First-principles data

Calculations on the reaction O-H* + HfCl4 → O-HfCl3* + HCl at a full inhibitor layer of aniline (bound by aniline → C6H6N* + H*; 1.4 per nm²) on dried amorphous SiO2, with strained, exposed Si and 1.4 free OH per nm² (1.45 nm² cell) with r2SCAN+rVV10 (remark: one patch of a glass that a learned potential made; the slab has a lower form) yield a Bader charge of the reacting O atom at the transition state of -1.50 e, a Bader charge of the reacting H atom at the transition state of 0.47 e, a Bader charge of the reacting Hf atom at the transition state of 2.54 e and a Bader charge of the reacting Cl atom at the transition state of -0.50 e. Calculations on gaseous GeMe2(OMe)2 (name: dimethoxydimethylgermane) with B2GP-PLYP-D3(BJ)//ωB97X-D3(BJ) (remark: not checked against measurements) yield an ionization energy without geometry relaxation of 9.82 eV and an adiabatic ionization energy (AIE) of 9.11 eV. With r2SCAN, we obtain for a Zn atom (neighbours O at 1.89, 1.93, 2.01 and 2.05 Å; nearest metal In at 3.08 Å; 4.38 Å from the defect) at an O vacancy (charge +1; the missing O was bonded to 1 Ga and 3 Zn; nearest metals Ga at 1.7 Å, Zn at 2.1 Å, Zn at 2.4 Å, Zn at 2.7 Å and Zn at 3.3 Å) in amorphous In-Ga-Zn-O (In:Ga:Zn = 1:3:6) (remark: a learned potential made the glass; this form is never the stable one in HSE06) a site-projected s spin magnetisation (PAW sphere) of 0.005 electrons, a p-electron spin moment of the atom within its PAW sphere of 0.004 electrons and a d-orbital spin population in the atom's PAW sphere of 0.001 electrons. With scalar-relativistic MP2, we obtain for a neutral K atom interacting with a neutral In atom in vacuum (lowest electronic state found, head-on collision, by centre-of-mass energy) (remark: not checked against measurements) a minimum interatomic separation R_min in a collision at 1 eV of 2.422 Å, a minimum interatomic separation R_min in a collision at 3 eV of 2.124 Å, a minimum interatomic separation R_min in a collision at 10 eV of 1.758 Å, a minimum interatomic separation R_min in a collision at 30 eV of 1.434 Å, a minimum interatomic separation R_min in a collision at 100 eV of 1.102 Å and a minimum interatomic separation R_min in a collision at 300 eV of 0.831 Å. Calculations on a Si dangling bond (backed by two Ge and one O) with added SH near the interface of HfO2/SiO2 on Si0.75Ge0.25(001) strained to Si (0.4 Å into the Si0.75Ge0.25 from interface 4, the lower (001) face of Si0.75Ge0.25 against SiO2) with r2SCAN (remark: one site in one model; the site was built around H, so may be tight; a lower structure may be missing; not checked against measurements) yield a SH-radical binding energy (bound if >0), q = 0 before and after binding of 3.60 eV, a binding energy (positive if bound) relative to a free SH radical (Fermi level at the VBM of Si0.75Ge0.25) of 3.60 eV, a binding energy (positive if bound) relative to a free SH radical (Fermi level at mid-gap of Si0.75Ge0.25) of 3.60 eV and a binding energy (positive if bound) relative to a free SH radical (Fermi level at the CBM of Si0.75Ge0.25) of 3.51 eV. With scalar-relativistic MP2, we obtain for a neutral Ge atom interacting with a neutral W atom in vacuum (lowest electronic state found, relative to the separate atoms) (remark: not checked against measurements; lacks spin-orbit coupling, which matters here) an interaction potential at an internuclear distance of 1 Å of 176.0 eV, an interaction potential at an internuclear distance of 1.1 Å of 111.0 eV, an interaction potential at an internuclear distance of 1.2 Å of 70.43 eV, an interaction potential at an internuclear distance of 1.4 Å of 27.63 eV, an interaction potential at an internuclear distance of 1.5 Å of 16.58 eV and an interaction potential at an internuclear distance of 1.6 Å of 9.413 eV. Calculations on the gas-phase reaction TaF4(OEt) → TaF4 + OEt with ωB97M(2)//PBE0-D3(BJ) (remark: not checked against measurements) yield a bond dissociation enthalpy (BDE) at 298 K of 450.1 kJ mol⁻¹. Calculations on the Rh(211) surface reaction cyclo[C(CO)CHCHCHCH](ad) → cyclo[CCHCHCHCH](ad) + CO(ad) with harmonic transition-state theory on r2SCAN+rVV10//rev-vdW-DF2 (remark: the same calculation in rev-vdW-DF2 missed its lab check on barriers; the slab's lower magnetic state isn't used) yield a base-10 logarithm of the forward reaction rate constant in s⁻¹ at 200 °C of 6.4, a base-10 logarithm of the forward reaction rate constant in s⁻¹ at 300 °C of 7.7, a base-10 logarithm of the forward reaction rate constant in s⁻¹ at 400 °C of 8.6, a log10(k_rev/s⁻¹) at 300 °C, per site at unit coverages of -1.3 and a log10 of the fraction of gas-phase collisions with the surface that lead to reaction at 300 °C of 0.0. With B3LYP-D4/C-PCM with no outer waters, we obtain for aqueous [ZrF2(OH)2(H2O)2] (distorted octahedral, singlet) a highest harmonic frequency of 3846 1/cm. With HSE06 (relaxed in HSE06), we obtain for Cl_O in amorphous In-Ga-Zn-O (In:Ga:Zn = 1:1:4) (remark: a learned potential made the glass; not checked against measurements; some of its traps are shallow in r2SCAN, and may ionise in a larger cell) a SD of the (+1/-1) CTL over sites of 0.26 eV. With r2SCAN, we obtain for Cu_Zr in a-Cu₅₀Zr₅₀ (mean over sites) (remark: not checked against measurements; a learned potential made the glass; only 1 site gave a value) an E_sub (vs. bulk Cu and bulk Zr) of 0.59 eV. Calculations on the transition state in the aqueous cleavage of the Si-C bond of Si(OSiH3)3-CH3 (a cluster model of a low-k organosilicate) by H3PO4 (3 further explicit waters, etchant at 1 mol/L, direct path with no adduct; at this point: Si-O forms, Si-C breaks and 2 H transfers) with B3LYP-D4/C-PCM yield a Si(central)–C(leaving) bond length of 2.039 Å, an imaginary frequency magnitude of 1222 1/cm, a forming Si–O bond distance of 1.827 Å and an entering group–reaction centre–leaving group angle of 84 deg. With LAK, we obtain for orthorhombic Sc₃As₂ in Pnma (r2SCAN structure, axes b < a < c) an average carrier speed at the Fermi level of 2.28 ×10⁵ m/s. With r2SCAN ΔSCF on r2SCAN+rVV10 geometries, we obtain for a C atom (in C4F6; bonded to 2 C and F; one of 2 alike) of reacted hexafluorobutadiene (inserted into a surface Ge-Si bond) on dimerized (100) surface of Si₀.₅Ge₀.₅ with (2×1) periodicity and one hydrogen atom adsorbed on each dimer atom (coverage 0.82 per nm²) (remark: not checked against measurements; one random arrangement of the alloy; other products may be lower; less sure, as electrons probably drifted into a level that the hole pulls down) a core-level C 1s binding-energy shift (relative to C bonded to 2 C and F in gaseous C4F6) of -2.31 eV and a final-state (screening) part of the C 1s shift (relative to C bonded to 2 C and F in gaseous C4F6) of -2.05 eV. With PBE0-D3(BJ)//ωB97X-D3(BJ), we obtain for the gas-phase dissociative electron attachment e⁻ + Al(MeCp) → Al + MeCp⁻ (remark: not checked against measurements) a 0 K thermochemical limit for the reaction of 2.33 eV. Calculations on the polar Pca2₁ phase of ZrO₂ with 6.25 cat.% Be and compensating vacancies on 3.12% of O sites (stress-free, one quasi-random Zr30Be2O62 cell) with HSE06 (remark: not checked against measurements) yield an a lattice parameter of 5.264 Å, a cell parameter b of 5.055 Å and a c-axis lattice parameter of 5.096 Å. Calculations on the gas-phase reaction Sn(OtBu)2 → Sn(OH)(OtBu) + Me2C=CH2 with r2SCAN-D4//PBE0-D3(BJ) (remark: not checked against measurements) yield a Δ‡H at 298 K (one step) of 217.0 kJ mol⁻¹. Calculations on the gas-phase dissociation InMe2(NMe2)⁺ → InMe(NMe2) + CH3⁺ with ωB97M-V//ωB97X-D3(BJ) (remark: not checked against measurements) yield a dissociation energy D_0 of 5.57 eV. Calculations on a substrate-free HfO₂ film 8 cation layers thick, cut parallel to the (011) plane of the monoclinic P21/c crystal (with 2 H2O taken up on each face per 37 Å² cell) with one-shot HSE06 on r2SCAN+rVV10 orbitals and geometries (remark: not checked against measurements; sensitive to the arrangement of H; the k-mesh can miss a band edge) yield an electron affinity (EA) based on the bulk conduction band edge, averaged over the top and bottom surfaces of 1.77 eV. Calculations on an O atom (bonded to H and C; donating an H bond to O) of intact adsorbed acetic acid on hydroxylated monoclinic ZrO2(-111), with 4.5 bridging OH per nm² (coverage 0.75 per nm²) with PBEsol ΔSCF on r2SCAN+rVV10 geometries (remark: not checked against measurements; at best metastable, as a reacted form is lower; a bond of the surface opens) yield a XPS chemical shift of O 1s vs. O bonded to H and C in the free AcOH molecule of -2.53 eV. Calculations on a Ga atom (bonded to 5 O; 2.14 Å from the defect) at an O vacancy (charge +2; the missing O was bonded to 3 Ga; nearest metals Ga at 1.7 Å, Ga at 2.1 Å, Ga at 2.7 Å, Ga at 2.7 Å and In at 3.3 Å) in amorphous InGaZnO₄ quenched at 3 K/ps with r2SCAN (remark: not checked against measurements; a learned potential made the glass; includes a lasting rearrangement of the glass; without the cell's charged background, about 0.2 eV higher per unit of positive charge; with the core hole its sign may differ) yield an initial-state Ga 1s core-level shift (CLS) from the mean Ga binding energy in the defect-free film of 0.11 eV and an initial-state chemical shift of the Ga 1s XPS binding energy from the same atom's defect-free value of 0.02 eV. Calculations on the gas-phase reaction Si(NMe2)3(OH) → Si(NMe2)2(OH) + NMe2 with PBE0-D3(BJ) (remark: not checked against measurements) yield a bond dissociation enthalpy (BDE) at 298 K of 393.5 kJ mol⁻¹ and a reaction entropy at 298 K and 1 bar of 203 J/(mol K). With r2SCAN, we obtain for an N dangling bond (backed by two Si) near the interface of Si3N4 on Si(001) (3.1 Å into the amorphous Si3N4 from interface 1, total charge 0, reaction: N• + H2 → N-H + H) (remark: one path at one site in one model; the reactants have a lower arrangement; the products have a lower arrangement; only H's modes are counted; not checked against measurements) a change in forward barrier height due to zero-point energy, for hydrogen of -0.148 eV, a zero-point energy contribution to the forward reaction barrier for deuterium of -0.105 eV, a zero-point contribution to the barrier of the back reaction with hydrogen of -0.092 eV, a ZPE correction to the reverse activation energy (D) of -0.065 eV, a ΔZPE of reaction for H of -0.056 eV and a ZPE correction to the reaction energy (D) of -0.040 eV. Calculations on NiCl2 adsorbed on Al/Ni-terminated NiAl(110) with detailed balance with unit sticking on r2SCAN+rVV10//rev-vdW-DF2 (remark: the same calculation in rev-vdW-DF2 missed its lab check on binding energies) yield a base-10 logarithm of the desorption rate constant in s⁻¹ at 200 °C of -12.1, a base-10 logarithm of the desorption rate constant in s⁻¹ at 300 °C of -7.1 and a base-10 logarithm of the desorption rate constant in s⁻¹ at 400 °C of -3.6.